Computed values

Q: What does r2SCAN give for Cl at the Si position (Cl_{Si}) in pyrite-type SiN2 (1 of 16 replaced)?
A: The net spin magnetization integrated over the cell is 1 μ_B and the maximum local spin moment is 0.268 μ_B.

Task: estimate the r2SCAN result for Cl substituting for O (4-fold site) in GdCrO3 (Pnma) (1 in 24) (remark: not the ground state).
Answer: net spin magnetization integrated over the cell 81 μ_B and maximum local spin moment 6.941 μ_B

Q: What does r2SCAN+rVV10 give for Se at the O position (Se_{O}) (site 1 of 2) in Ni2InTaO6 (R3) (1 of 24 replaced)?
A: The net spin magnetization integrated over the cell is 0.000 μ_B and the maximum local spin moment is 1.651 μ_B.

Task: estimate the r2SCAN+D3(BJ)-ATM result for the neutral Cs vacancy (V_{Cs}) in Cs2AuBi (Cmcm) (32-atom host supercell).
Answer: net spin magnetization integrated over the cell 0.970 μ_B and maximum local spin moment 0.077 μ_B

Task: estimate the HSE12s result for Pt at the Ni position (Pt_{Ni}) in CoNi2Cu3Al6 (Cmmm) (1 of 4 replaced) (remark: doubtful).
Answer: net spin magnetization integrated over the cell 2.684 μ_B and maximum local spin moment 1.661 μ_B

Task: estimate the r2SCAN result for Rh at the Mg position (Rh_{Mg}) in chalcopyrite magnesium silicon diphosphide (1 of 16 replaced).
Answer: net spin magnetization integrated over the cell 1 μ_B and maximum local spin moment 0.410 μ_B

Q: What does PBEsol give for the neutral Si vacancy (V_{Si}) (site 2 of 7) in SnGe2Si7 (P1) (30-atom host supercell) (remark: doubtful)?
A: The net spin magnetization integrated over the cell is 0.109 μ_B and the maximum local spin moment is 0.009 μ_B.

Q: What does optB86b-vdW give for Pb at the Al position (Pb_{Al}) (8-fold site) in Rh3CoAl4 (P4/mmm) (1 of 16 replaced) (remark: doubtful)?
A: The net spin magnetization integrated over the cell is 1.552 μ_B.

Q: What does OFR2 give for W at the Ti position (W_{Ti}) (site 1 of 3) in Ti5Co3 (P4/mmm) (1 of 20 replaced) (remark: doubtful)?
A: The net spin magnetization integrated over the cell is 8.336 μ_B.

Task: estimate the LDA result for a neutral Al vacancy in Sc5AlN6 (Pmmm) (48-atom cell) (remark: doubtful).
Answer: net spin magnetization integrated over the cell 0.004 μ_B and maximum local spin moment 0.000 μ_B

Q: What does PBEsol give for Sb substituting for Ca in cubic CaSiO3 perovskite (Pm-3m) (1 in 8)?
A: The net spin magnetization integrated over the cell is 0.926 μ_B and the maximum local spin moment is 0.388 μ_B.

Task: estimate the PBEsol result for the neutral Hf vacancy (V_{Hf}) (site 1 of 2) in Hf3SnO8 (C2/m) (36-atom host supercell).
Answer: net spin magnetization integrated over the cell 3.925 μ_B and maximum local spin moment 0.425 μ_B

Q: What does r2SCAN+rVV10 give for a neutral H interstitial in NaMgCuF6 (P312) (27-atom cell)?
A: The net spin magnetization integrated over the cell is 5 μ_B and the maximum local spin moment is 1.228 μ_B.

Task: estimate the mBEEF result for Bi at the Se position (Bi_{Se}) (site 1 of 2) in HfZr3S6Se2 (Cm) (12.5% Bi doping) (remark: doubtful: the moment doesn't fit the electron count, so bands are partly filled on this k-mesh).
Answer: net spin magnetization integrated over the cell 0.667 μ_B and maximum local spin moment 0.160 μ_B

Task: estimate the HSE06 result for a neutral H interstitial (H_{i}) in TiCo2Al2 (I4/mmm) (25-atom host supercell) (remark: doubtful).
Answer: net spin magnetization integrated over the cell 16.74 μ_B

Q: What does r2SCAN give for As at the S position (As_{S}) (next to 1 Sb) in Rb2Ba3Cu2Sb2S10 (P-1) (1 of 20 replaced)?
A: The net spin magnetization integrated over the cell is 1 μ_B and the maximum local spin moment is 0.400 μ_B.

Task: estimate the M08-SO result for a neutral Co interstitial in 4H-SiC (P63mc) (72-atom cell).
Answer: net spin magnetization integrated over the cell 1 μ_B and maximum local spin moment 0.895 μ_B

Q: What does PBEsol give for Zn at the Fe position (Zn_{Fe}) in epsilon-iron monosilicide (P213) (1 of 16 replaced) (remark: doubtful)?
A: The net spin magnetization integrated over the cell is 0.130 μ_B and the maximum local spin moment is 0.042 μ_B.

Task: estimate the r2SCAN result for N at the O position (N_{O}) in CsRb2IrO4 (I-4m2) (1 of 16 replaced).
Answer: net spin magnetization integrated over the cell 7 μ_B and maximum local spin moment 0.783 μ_B

Task: estimate the r2SCAN result for the neutral F vacancy (V_{F}) (next to 1 Li) in Li2CaHfF8 (I-4) (24-atom host supercell).
Answer: net spin magnetization integrated over the cell 1 μ_B and maximum local spin moment 0.156 μ_B

Q: What does vdW-DF-cx give for Re substituting for Zr in ZrO2 (Pca21) (1 in 8)?
A: The net spin magnetization integrated over the cell is 3 μ_B.

Q: What does WC give for Ge at the As position (Ge_{As}) in Zn2Si2P3As (C2) (1 of 4 replaced) (remark: doubtful)?
A: The net spin magnetization integrated over the cell is 0.005 μ_B and the maximum local spin moment is 0.002 μ_B.

Q: What does LAK give for Te substituting for I in Na4BrI3 (Pm-3m) (1 in 12)?
A: The net spin magnetization integrated over the cell is 1 μ_B and the maximum local spin moment is 0.425 μ_B.

Q: What does r2SCAN give for Hg at the Ga position (Hg_{Ga}) (site 2 of 2) in beta-gallium sesquiselenide (1 of 20 replaced)?
A: The net spin magnetization integrated over the cell is 0.977 μ_B and the maximum local spin moment is 0.258 μ_B.

Task: estimate the DD-r2SCANH result for Ge substituting for Ta in M-YTaO4 (C2/c) (1 in 4).
Answer: net spin magnetization integrated over the cell 1 μ_B and maximum local spin moment 0.282 μ_B

Task: estimate the r2SCAN+D3(BJ) result for Sb substituting for S (next to 2 In and 1 Sc) in ScInS3 (Cc) (1 in 18).
Answer: net spin magnetization integrated over the cell 1 μ_B and maximum local spin moment 0.349 μ_B

Task: estimate the BLYP result for Zn substituting for Mo (site 2 of 2) in beta-MgMoO4 (C2/m) (1 in 4).
Answer: net spin magnetization integrated over the cell 4 μ_B and maximum local spin moment 1.361 μ_B

Q: What does optB88-vdW+U give for a neutral O vacancy (site 5 of 5) in AgSe2O5 (P-1) (32-atom cell)?
A: The net spin magnetization integrated over the cell is 0.001 μ_B and the maximum local spin moment is 0.001 μ_B.

Q: What does r2SCAN+D3(BJ)-ATM give for W at the Mg position (W_{Mg}) in LiNbO3-type magnesium titanium trioxide (R3c) (1 of 8 replaced)?
A: The net spin magnetization integrated over the cell is 2 μ_B.

Task: estimate the LDA result for the neutral Bi vacancy (V_{Bi}) in Cs2LiBi (Cmcm) (32-atom host supercell) (remark: doubtful).
Answer: net spin magnetization integrated over the cell 0.000 μ_B and maximum local spin moment 0.000 μ_B

Task: estimate the BEEF-vdW result for Cl at the O position (Cl_{O}) (site 5 of 6) in K2Cu3Se4O12 (P-1) (1 of 24 replaced).
Answer: net spin magnetization integrated over the cell 5 μ_B and maximum local spin moment 0.607 μ_B

Q: What does r2SCAN give for Rh at the Zn position (Rh_{Zn}) in zinc metagermanate ilmenite (1 of 8 replaced)?
A: The net spin magnetization integrated over the cell is 1 μ_B and the maximum local spin moment is 0.778 μ_B.